Computed values

## bare Ru(0001), reaction Ru(tmm)(CO)3 → Ru(tmm)(CO)2* + CO* (Ru(tmm)(CO)3 = tricarbonyl(trimethylenemethane)ruthenium) at a full inhibitor layer of bis(dimethylamino)dimethylsilane (bound by SiMe2(NMe2)2 → SiC6H17N2* + ½ H2; 1.9 per nm²), less one molecule per cell,, 1.57 nm² cell, gas at 10 Pa
transition-state theory on r2SCAN+rVV10 results
remark: not checked against measurements; from a constrained structure, not a true saddle; with estimated vibrations
activation energy for reaction out of the adsorbed state from the Arrhenius equation at 250 °C: 0.12 eV
lg(A/s⁻¹) for the forward reaction of the adsorbed reactant, T = 250 °C: 13.1
common logarithm of the forward reaction rate coefficient (per second, from the adsorbed state) at 250 °C: 11.9
decadic logarithm of the reverse reaction rate constant, k in s⁻¹, at 250 °C: 10.7
lg(rf / s⁻¹) per site, reverse reaction excluded, T = 250 °C: 4.2

## amorphous multicomponent oxide with In, Ga and Zn cations in a mole ratio of 1:3:6, O atom (neighbours Ga at 1.82 Å (which has 4 O), Ga at 1.84 Å (4 O), Zn at 2.12 Å (4 O); 2.24 Å from the defect) at an O vacancy (charge +2; the missing O was bonded to 1 Ga and 3 Zn; nearest metals Zn at 1.9 Å, Zn at 2.4 Å, Ga at 2.8 Å, Zn at 3.0 Å and Zn at 3.1 Å)
r2SCAN ΔSCF results
remark: not checked against measurements; a learned potential made the glass; without the cell's charged background, about 0.2 eV higher per unit of positive charge
O 1s BE shift vs. mean O BE of the defect-free film: 0.50 eV

## (0001)-oriented α-Al2O3 with its surface hydroxylated to 15.3 bridging OH per nm², Hf atom (in C3H9HfO3; bonded to 3 O, and to 3 O of the surface) of the adsorbed product of the step O-H* + Hf(OMe)4 → O-Hf(OMe)3* + MeOH, coverage 0.73 × 10¹⁴ cm⁻²
r2SCAN ΔSCF on r2SCAN+rVV10 geometries results
remark: its lab check passed, but had no case like this; its calibration, in a metal, may not carry over; the product may have lower forms; less sure for a transition metal in a compound
Hf 4f7/2 binding energy (referenced to the vacuum level of the adsorbate-free surface, calibrated to one measured line): 19.92 eV

## gas-phase dissociative electron attachment e⁻ + TaCl3(NEtMe) → TaCl2(NEtMe) + Cl⁻
PBE0-D3(BJ)//ωB97X-D3(BJ) results
remark: not checked against measurements; a ground state's spin is unsure
thermochemical threshold Eth(0 K): 1.19 eV

## amorphous InGaZnO4 with 6.9 OH per nm², Si atom (in H8NSi3; bonded to 3 H and N; one of 2 alike) of reacted trisilylamine (split into H8NSi3 (on O) and H (on Ga)), coverage 0.86 per nm²
r2SCAN ΔSCF on r2SCAN+rVV10 geometries results
remark: its lab check passed, but had no case like this; one small patch, and a learned potential made the glass; the surface is metastable, as it has a lower form; other products may be lower
Si 2p3/2 binding energy (referenced to the vacuum level of the adsorbate-free surface, calibrated to one measured line): 105.93 eV

## hydroxylated monoclinic ZrO2(001), with 7.5 bridging OH per nm², Cl atom (in Cl3Hf; bonded to Hf; one of 2 alike) of the adsorbed product of the step O-H* + HfCl4 → O-HfCl3* + HCl, coverage 0.93 per nm²
HSE06 ΔSCF on r2SCAN+rVV10 geometries results
remark: not checked against measurements; the product may have lower forms
Cl 2p3/2 BE shift (reference: Cl attached to Hf in HfCl4 vapor): -2.90 eV

## SiO2(101) (α-cristobalite, single SiOH: 4.9 nm⁻²), O atom (in C9H24HfN3O3; bonded to 2 O) of the adsorbed product of the step O-Hf(NEtMe)3* + O3 → O-Hf(NEtMe)2(NMeCHMe-OOOH)* (earlier: Hf(NEtMe)4 binds at O-H and loses NEtMe as HNEtMe), coverage 0.61 × 10¹⁴ cm⁻²
PBEsol ΔSCF on r2SCAN+rVV10 geometries results
remark: its lab check passed, but had no case like this; the product may have lower forms; less sure, as electrons probably drifted into a level that the hole pulls down
O 1s binding energy (referenced to the vacuum level of the adsorbate-free surface, calibrated to one measured line): 539.88 eV
oxygen 1s core-electron binding energy shift (ΔCEBE) from the same level in the substrate: 1.94 eV

## gas-phase elimination of atomic fluorine from SiF(NH2)3⁺ yielding Si(NH2)3⁺
ωB97M-V//ωB97X-D3(BJ) results
remark: not checked against measurements
0 K dissociation energy: 3.27 eV

## dissociation step *CH3OH → *CH3 + *OH on the (111) facet of NiSi terminated by both Ni and Si
RPBE//rev-vdW-DF2 results
activation energy from the adsorbed reactant: 0.76 eV
ETS relative to the gas-phase reactant: 0.52 eV

## bare Cu(111) slab, tricarbonyl(2,3-dimethylbutadiene)ruthenium adsorbed on a full inhibitor layer of butanethiol (bound by BuSH → C4H9S* + ½ H2; 6.1 per nm²), supercell area 1.48 nm², p_gas = 10 Pa
transition-state theory on rev-vdW-DF2//r2SCAN+rVV10 results
remark: not checked against measurements; with estimated vibrations
log10 of the fractional coverage of physisorbed or chemisorbed intact molecules in equilibrium with the gas at 250 °C, not counting reactions: -11.8

## aqueous half-reaction [CrO2F4]²⁻ + 3 H⁺ + 3 e⁻ ⇌ [CrF4(OH)(H2O)]²⁻
r2SCAN-D4/SMD//B3LYP-D4 with 12 explicit outer waters results
remark: the method's mean absolute error on like measurements is 0.30 V
E° vs SHE: 1.32 V

## clean m-HfO2(-111), one impact of a neutral 25 eV He atom, incident along the normal, aimed at a point 0.1 Å from the highest Hf atom, on a line that passes 1.69 Å from O at the top and 0.10 Å from Hf 0.9 Å below the top, slab at 0 K, depths below the host's highest atom, negative above it
r2SCAN molecular dynamics results
remark: one trajectory, not a mean
potential energy change ΔV at 0.4 fs along the trajectory: 0.00 eV
potential energy change ΔV at 2.2 fs along the trajectory: 0.03 eV
potential energy change ΔV at 4.1 fs along the trajectory: 0.21 eV
potential energy change ΔV at 6 fs along the trajectory: 1.60 eV
potential energy change ΔV at 8.9 fs along the trajectory: 24.47 eV
potential energy change ΔV at 11.4 fs along the trajectory: 2.21 eV